Computed values

Q: What does PBEsol on HSE06 geometries give for a technetium substitutional on silicon in 4H-SiC (4H polytype, charge +1, spin 1, on the quasi-cubic site of Si, about C3v symmetry, nucleus: C with 3 Si at 1.89 to 1.91 Å and 1 Tc at 1.97 Å, 1.97 Å from the atom with the most spin, mean of 3 alike)?
A: The isotropic ¹³C hyperfine coupling constant is -8.70 MHz, the ¹³C anisotropic hyperfine parameter b (A∥ = a + 2b) is -0.92 MHz and the spin density integrated over the atom's Voronoi cell is 0.052 electrons.

Task: estimate the PBEsol on HSE06 geometries result for substitutional beryllium neighboring substitutional tin in C (#227) (charge -1, spin 1/2, about C3v symmetry, nucleus: C with 3 C at 1.50 to 1.51 Å and 1 Sn at 1.93 Å, 3.3 Å from the atom with the most spin, mean of 3 alike).
Answer: isotropic ¹³C hyperfine coupling constant 13.4 MHz, ¹³C anisotropic hyperfine parameter b (A∥ = a + 2b) 2.63 MHz and spin density integrated over the atom's Voronoi cell 0.023 electrons